Calculated properties

HSE12s run on In3PdSc4, (110) slab, ~9 Å thick, indexed on the ordered crystal's axes, outermost In replaced by Al finished: electronic density of states near the Fermi level (within about 0.2 eV) = 0.525 states/eV per atom
HSE06 run on SnRhY2(100) in P2_1/m, #11, 5.8 Å thick film finished: electronic density of states near the Fermi level (within about 0.2 eV) = 0.608 states/eV per atom
MS1 run on FePt2 in I4/mmm, (001) surface, 11.3 Å film finished: electronic density of states near the Fermi level (within about 0.2 eV) = 0.648 states/eV per atom, electron spin polarization in an energy window around E_F = -24.75 %, largest single-site spin moment (m_max) = 3.235 μB
PBEsol run on PtNi4Cu4 in I4/mmm, (100) surface, 11.4 Å film (remark: doubtful: a missing or small moment may come from starting with too little spin, or none) finished: electronic density of states near the Fermi level (within about 0.2 eV) = 1.418 states/eV per atom